{"formula": "Ta-site Ga in amorphous TaB2", "case": "sample mean, one value per site", "xc": "PBEsol on r2SCAN geometries", "remark": "not checked against measurements; a learned potential made the glass; only 2 sites gave a value; sites were chosen for an easy hop of the host's atom", "solute–vacancy binding energy for an adjacent Ta vacancy (positive = attraction) [eV]": 0.36}
{"formula": "Ta-site P in amorphous Ru37Ta37N26", "case": "sample mean, one value per site", "xc": "PBEsol on r2SCAN geometries", "remark": "not checked against measurements; a learned potential made the glass; only 1 site gave a value; sites were chosen for an easy hop of the host's atom", "solute–vacancy binding energy for an adjacent Ta vacancy (positive = attraction) [eV]": 0.27, "vacancy-mediated migration barrier into an adjacent Ta vacancy [eV]": 1.44}
{"formula": "Ta-site Ir in amorphous Ta2N", "case": "sample mean, one value per site", "xc": "RPBE on r2SCAN geometries", "remark": "not checked against measurements; a learned potential made the glass; some hops don't start from their lowest state; only 1 site gave a value; sites were chosen for an easy hop of the host's atom", "solute–vacancy binding energy for an adjacent Ta vacancy (positive = attraction) [eV]": 0.83}
{"formula": "Ta-site K in amorphous TaN", "case": "sample mean, one value per site", "xc": "r²SCAN", "remark": "not checked against measurements; a learned potential made the glass; some hops don't start from their lowest state; some hops differ from the host atom's; only 1 site gave a value; sites were chosen for an easy hop of the host's atom", "solute–vacancy binding energy for an adjacent Ta vacancy (positive = attraction) [eV]": 0.85}
{"formula": "Ta-site Sn in amorphous TaB2", "case": "sample mean, one value per site", "xc": "PBEsol on r2SCAN geometries", "remark": "not checked against measurements; a learned potential made the glass; only 2 sites gave a value; sites were chosen for an easy hop of the host's atom", "solute–vacancy binding energy for an adjacent Ta vacancy (positive = attraction) [eV]": 0.74}
{"formula": "Ta-site Zr in amorphous TaC", "case": "sample mean, one value per site", "xc": "RPBE on r2SCAN geometries", "remark": "not checked against measurements; a learned potential made the glass; sites were chosen for an easy hop of the host's atom", "solute–vacancy binding energy for an adjacent Ta vacancy (positive = attraction) [eV]": 0.26, "vacancy-mediated migration barrier into an adjacent Ta vacancy [eV]": 0.97, "difference in vacancy-mediated diffusion activation energy from Ta self-diffusion, taken as barrier difference less vacancy binding energy [eV]": -0.68}
{"formula": "Ta-site Ga in amorphous Ta39Al14N47", "case": "sample mean, one value per site", "xc": "r²SCAN", "remark": "not checked against measurements; a learned potential made the glass; some hops don't start from their lowest state; sites were chosen for an easy hop of the host's atom", "solute–vacancy binding energy for an adjacent Ta vacancy (positive = attraction) [eV]": -0.14, "vacancy-mediated migration barrier into an adjacent Ta vacancy [eV]": 0.16, "difference in vacancy-mediated diffusion activation energy from Ta self-diffusion, taken as barrier difference less vacancy binding energy [eV]": -1.37}
{"formula": "Si on Ta's site in amorphous TaC", "case": "mean over sites", "xc": "PBEsol on r2SCAN geometries", "remark": "not checked against measurements; a learned potential made the glass; some hops differ from the host atom's; only 1 site gave a value; sites were chosen for an easy hop of the host's atom", "solute–vacancy binding energy for an adjacent Ta vacancy (positive = attraction) [eV]": 0.47, "difference in vacancy-mediated diffusion activation energy from Ta self-diffusion, taken as barrier difference less vacancy binding energy [eV]": -2.00}